Cr<sub>4</sub>NiTe<sub>4</sub> (P-43m)
functional: r²SCAN
net magnetic moment: 1.77 μB per atom